Calculated properties

Mo(110) with one threefold-site O atom per two top-layer Mo atoms (2×1 periodicity), C atom (in C8H10O2Ru; bonded to 3 C and Ru; one of 2 alike) of reacted tricarbonyl(2,3-dimethylbutadiene)ruthenium (split into C8H10O2Ru (on Mo and O) and CO (on Mo)), coverage 0.89 per nm² by RPBE ΔSCF on r2SCAN+rVV10 geometries (remark: its lab check passed, but had no case like this; other products may be lower) => C 1s core-electron binding energy (CEBE) from E_F on a scale anchored to one measured line 284.84 eV
free-standing Hf0.5Zr0.5O2 slab (parent phase: polar orthorhombic Pca21, orientation: (111), cation layers: 5), polar axis c, Hf and Zr in alternate planes, with 5 H2O taken up on each face per 45 Å² cell by r2SCAN+rVV10 (remark: not checked against measurements; includes the effect of the field from its faces' net charge) => surface excess energy per unit area relative to the parent crystal and gaseous H2O at 0 K, averaged over both sides -0.437 J m-2, formation energy relative to monoclinic P21/c bulk and gas-phase H2O at 0 K -85.0 meV per cation
bare MgO(100) surface, Si atom (in H9NSi3; bonded to 2 H and N, and to O of the surface) of reacted trisilylamine (rearranged), coverage 0.71 per nm² by HSE06 ΔSCF on r2SCAN+rVV10 geometries (remark: not checked against measurements; other products may be lower) => Si 2p3/2 binding energy shift relative to Si bonded to 3 H and N in gas-phase SiH3(NSi2H6) -1.48 eV
Cu(100) (clean surface), surface Cu atom (bonded to 8 Cu; level with the surface's top heavy atom; one of 16 alike) by PBEsol ΔSCF on r2SCAN+rVV10 geometries => Cu 2p3/2 core-electron binding energy (CEBE) from E_F on a scale anchored to one measured line 932.42 eV, E_B(Cu 2p3/2) − E_B(substrate Cu 2p3/2) -0.39 eV
molybdenum disilicide [I4/mmm, #139], decohesion between adjacent (103) planes, C11b structure, cut between atomic planes 2.00 Å apart, with Mo and Si outermost on both sides by r2SCAN meta-GGA => areal density of broken bonds 45.4 per nm², longitudinal modulus along the plane normal 511 GPa
F-covered TiN(111) with all sites of the next N plane occupied by F, reaction F* + HfCl4 → Cl* + HfFCl3, 0.93 nm² cell, gas at 10 Pa by transition-state theory on optB88-vdW//r2SCAN+rVV10 (remark: r2SCAN+rVV10 missed its lab check on sticking probabilities) => common logarithm of the net per-site reaction rate in s⁻¹ at 150 °C, competition from other reactions ignored -8.7, common logarithm of the net per-site reaction rate in s⁻¹ at 250 °C, competition from other reactions ignored -7.1, common logarithm of the net per-site reaction rate in s⁻¹ at 350 °C, competition from other reactions ignored -6.1, common logarithm of the net per-site reaction rate in s⁻¹ at 450 °C, competition from other reactions ignored -5.3
tetragonal ZrO2:Ti (P42/nmc, Ti at 12.5% of cations), clamped to the polar phase's (111) plane at -2% biaxial strain, in its own lowest orientation, one quasi-random Zr28Ti4O64 cell by r2SCAN meta-GGA (remark: not checked against measurements; the tetragonal cell is distorted, and is tetragonal only on average) => direction-averaged optical permittivity 5.18
bcc rubidium by r2SCAN + Boltzmann transport with electron-phonon scattering => phonon-limited electrical resistivity at 295 K 4.94 uOhm cm, λ_mfp at 295 K, from ρλ/ρ_e-ph 53.5 nm
a 6-atom Ru cluster on bare α-MoO3(010), unreacted with the surface by HSE06+D3(BJ)//r2SCAN+rVV10 (remark: the same calculation in r2SCAN+rVV10 missed its lab check; the program warned about an electronic state) => energy of the heaped or upright form less the flat-lying form 0.21 eV
a-InGaZnO4 cooled at a rate of 3 × 10¹² K/s, In atom (neighbours O at 2.10, 2.15, 2.23, 2.32 and 2.50 Å; H at 1.77 Å; nearest metal Zn at 2.78 Å; 1.77 Å from the defect) at an O vacancy holding one H (charge -1; as H on metal; the missing O was bonded to 2 In and 1 Ga; nearest metals Ga at 1.7 Å, In at 1.8 Å, In at 2.2 Å, Ga at 3.3 Å and Zn at 3.5 Å) by HSE06 on r2SCAN geometries (remark: such values missed their lab check, which had only other elements; a learned potential made the glass; it may ionize in a larger cell; metals trap two of the electrons, and in HSE06 such forms are almost never as stable as charge +1) => ¹¹⁵In C_Q 301 MHz, electric field gradient asymmetry parameter 0.56
gallium arsenide, Ru interstitial, in its lowest form at each charge by HSE06 hybrid DFT => principal value of the isotropic elastic dipole tensor, P, for q = +2 and E_F = E_VBM (positive = expansive) 2.9 eV
the gas-phase reaction Ga(OtBu)3 + HF → GaF(OtBu)2 + tBuOH by transition-state theory on ωB97M(2)//ωB97M-V (remark: not checked against measurements; the saddle lies below the separated products; the reactants first form a complex; the barrier from the reactants' complex may be much higher) => common logarithm of the pseudo-unimolecular rate constant in s⁻¹ at 400 °C with the co-reactant at 100 Pa 6.3
CH3C(CH)CH(a) → CH3CCH(a) + CH(a) on the tungsten (110) surface by harmonic transition-state theory on rev-vdW-DF2 (remark: this method missed its lab check on barriers) => log10 k_fwd (s⁻¹) at 200 °C 11.6, log10 k_fwd (s⁻¹) at 300 °C 11.8, log10 k_fwd (s⁻¹) at 400 °C 12.0, common logarithm of the rate constant of the back reaction in s⁻¹ per site, at 300 °C and unit coverages -2.4
nickel monosilicide [Pnma, #62], He hopping between interstitial positions, on the way He takes a site of Si and pushes that atom out, at the highest saddle for diffusion in three dimensions, He next to 2 Ni and 1 Si, host Si displaced off the lattice sites by r2SCAN meta-GGA => Bader charge on He -0.11 e, QTAIM atomic basin volume of He 4.2 Å^3
gas-phase dissociative electron attachment e⁻ + Ta(OMe)2 → Ta(OMe)⁻ + OCH3 by ωB97M-V//ωB97X-D3(BJ) (remark: not checked against measurements; a ground state's spin is unsure) => minimum energy thermochemically required for the reaction at 0 K 5.14 eV
interstitial H near the interface of pseudomorphic Al0.5Ga0.5N on GaN(0001), 5.3 Å into the GaN from interface 1, the Ga face, (0001), of GaN against Al0.5Ga0.5N, bonded to 1 N at charge +1, bonded to 3 Ga at charge -1 by HSE06 hybrid DFT (remark: one site in one model; one charge is only metastable; this method missed its lab check; includes rebonding) => vertical charge transition level above the GaN VBM (charge 0 → +1) 0.03 eV, Franck-Condon relaxation energy in charge state +1 after the vertical transition from 0 3.76 eV, ΔQ = (Σ m_i ΔR_i²)^½ between charge states +1 and 0 7.4 amu^½ Å
a-InGaO (In:Ga = 3:1), O atom (neighbours Ga at 1.83 Å (which has 4 O), In at 2.11 Å (5 O), In at 2.19 Å (6 O)), defect-free, quenched sample 1 by r2SCAN meta-GGA (remark: not checked against measurements; a learned potential made the glass) => initial-state O 1s core-level binding energy shift relative to the O average in the defect-free film 0.50 eV
amorphous SiO2 with 4.1×10¹⁴ OH/cm², reaction O-[C3H9Si]* + ZnEt2 → O-ZnEt* + [C3H9Si]Et (ZnEt2 = diethylzinc) at a full inhibitor layer of (dimethylamino)trimethylsilane (bound by SiMe3(NMe2) + H* → SiC3H9* + C2H7N; 2.8 per nm²), less one molecule per cell,, 1.45 nm² cell by HSE06-D3(BJ)//r2SCAN+rVV10 (remark: not checked against measurements; one patch of a glass that a learned potential made; the slab has a lower form) => transition-state energy relative to the separated reactants 1.58 eV, activation barrier relative to the adsorbed state 2.35 eV, ΔE_r for forming the adsorbed products from the non-interacting reactants -0.47 eV, reaction energy between isolated reactants and isolated products 0.19 eV
Si nitride Si-N scission by H3PO4 (Si(NH2)F2-NHSiH3 cluster, aqueous phase), 3 further explicit waters, etchant at 1 mol/L, associative path by r2SCAN-D4/SMD//B3LYP-D4 (remark: this method missed its lab check; the change with temperature is unreliable; probably overstates the barrier, as another protonated group would leave first; ωB97M-V's Si-N barriers are far below those from measured etch rates) => base-10 logarithm of the per-bond Eyring rate in s⁻¹ at 80 °C and an etchant concentration of 1 mol L⁻¹ 7.2, base-10 logarithm of the per-bond Eyring rate in s⁻¹ at 160 °C and an etchant concentration of 1 mol L⁻¹ 6.7
β-Si3N4 [P63/m], Sn on Si's site, charge -2, atom: Sn with 4 N at 2.12 to 2.58 Å, part of the defect by PBEsol ΔSCF on r2SCAN geometries (remark: such values missed their lab check, which had only other elements) => Sn 3d core-level binding energy shift relative to substitutional Sn on the Si site in charge state 0 -2.39 eV
the gas-phase reaction Co(acnac)3 → Co(acnac)2 + acnac, acnac: 4-methylamino-3-penten-2-onato by ωB97M-V//PBE0-D3(BJ) (remark: not checked against measurements; the functionals disagree widely; a ground state's spin is unsure) => BDE at 298 K 185.2 kJ/mol, ΔG_rxn at 298 K and 1 bar 100 kJ/mol, ΔG_rxn at 500 K and 1 bar 44 kJ/mol, ΔG_rxn at 700 K and 1 bar -10 kJ/mol
(Ba, F) co-doped anatase TiO2 (1 Ba_Ti + 2 F_O in 16 f.u.), lowest arrangement found, stress-free, space group P-4m2, the ideal anatase cell's axes a ≤ b, single domain at 0 K and fixed strain by DFT-LDA (remark: the same calculation in r2SCAN+rVV10 missed its lab check) => secant permittivity along b between ±1 MV/cm 43.7, P_ind along b at 1 MV/cm 3.78 μC/cm2, b-axis energy storage density (ESD) at 1 MV/cm 1.89 J/cm³
gas-phase ion-pair formation e⁻ + YCl2(OEt) → YCl2⁻ + OEt⁺ (rearranged) + e⁻ by r2SCAN-D4//ωB97X-D3(BJ) (remark: not checked against measurements) => minimum energy thermochemically required for the reaction at 0 K 10.09 eV
(100) rhodium silicide surface [Pnma, #62], outer planes as cut: Si/Si/Rh/Rh at depths of 0.0/0.7/1.7/1.8 Å, axes: 5.6 × 3.1 × 6.4 Å by rev-vdW-DF2 (remark: not checked against measurements) => surface energy γ (at mid-range chemical potentials) 2.41 J m-2, surface energy γ (Si-poor limit) 2.82 J m-2, surface energy γ (Si-rich limit) 2.01 J m-2
oxygen vacancy with 2 incorporated hydrogen atoms near the interface of amorphous HfO2 on amorphous InGaZn4O7, 2.7 Å into the amorphous InGaZn4O7 from interface 1 by HSE06 hybrid DFT (remark: one site in one model; includes a wider rearrangement of the stack; a lower structure may be missing; the passivant doesn't stay bonded at the defect; not checked against measurements) => defect passivation energy, H2 molecule reference, mid-gap Fermi level of amorphous InGaZn4O7 (negative = energy released) -3.67 eV
Lu2Pd2In [P4/mbm, #127], r2SCAN structure by r2SCAN with spin–orbit coupling + Boltzmann transport with a constant relaxation time (remark: the same calculation in r2SCAN missed its lab check on Hall coefficients for a constant mean free path) => ordinary Hall effect (OHE) coefficient in a weak a-axis magnetic field at 295 K (negative for electrons) -1.65 ×10⁻¹⁰ m³/C, R_H (ordinary, B → 0, B ∥ c, T = 295 K, negative if electron-like) -8.24 ×10⁻¹⁰ m³/C, direction-averaged ordinary low-field Hall coefficient R_H at 295 K (negative for electrons) -3.85 ×10⁻¹⁰ m³/C
the reaction MoN(CO)3* → Mo(CO)3* + N* on Mo/N-terminated β-Mo2N(001) by harmonic transition-state theory on RPBE//rev-vdW-DF2 => log10 k_fwd (s⁻¹) at 200 °C 8.9, log10 k_fwd (s⁻¹) at 300 °C 9.7, log10 k_fwd (s⁻¹) at 400 °C 10.2, common logarithm of the rate constant of the back reaction in s⁻¹ per site, at 300 °C and unit coverages 10.5
(2×2) oxygen-covered Ru(0001) surface (¼ ML in threefold hcp sites), reaction BuSH → SBu* + H* (by S-H scission, with the H going to the surface's O; BuSH = butanethiol), 1.01 nm² cell by r2SCAN+rVV10 => H–O separation at the saddle point for the bond that forms 1.20 Å, S–H separation at the saddle point for the bond that breaks 1.67 Å, lower bound on the imaginary frequency of the transition state 1049 cm⁻¹
reaction Pt(CH3)2(Cp)* → Pt(CH3)2* + (Cp)* on Si-terminated PtSi(011) (axes b < a < c) by harmonic transition-state theory on optB88-vdW//rev-vdW-DF2 (remark: the same calculation in rev-vdW-DF2 missed its lab check on barriers; the barrier may be far too high, as the path may not begin at the reactant's lowest pose) => log10 k_fwd (s⁻¹) at 200 °C 10.6, log10 k_fwd (s⁻¹) at 300 °C 11.2, log10 k_fwd (s⁻¹) at 400 °C 11.6
rutile germania, substitutional Mg impurity at the Ge site by HSE06 hybrid DFT => full width at half maximum of the emission band at 300 K for electron capture at charge -1 0.74 eV
a-GaZnO (Ga:Zn = 1:2), Zn atom (neighbours O at 1.90, 1.95, 2.02 and 2.08 Å; nearest metal Zn at 2.99 Å; 4.97 Å from the defect) at an O vacancy (charge +1; the missing O was bonded to 2 Ga and 2 Zn; nearest metals Ga at 1.7 Å, Zn at 2.4 Å, Zn at 2.7 Å, Ga at 2.9 Å and Zn at 3.3 Å) by LAK on r2SCAN geometries (remark: a learned potential made the glass; it may ionize in a larger cell; this form is never the stable one in HSE06) => integrated s spin density within the atom's PAW sphere 0.001 electrons, p component of the local spin magnetization in the PAW sphere 0.001 electrons, l = 2 spin population in the atom's PAW augmentation sphere 0.001 electrons
gas-phase reaction Sn(OEt)2 → Sn(OH)(OEt) + C2H4 by CCSD(T)//PBE0-D3(BJ) (remark: not checked against measurements) => molar enthalpy of reaction, Δ_rH_m, at 298 K 50.4 kJ/mol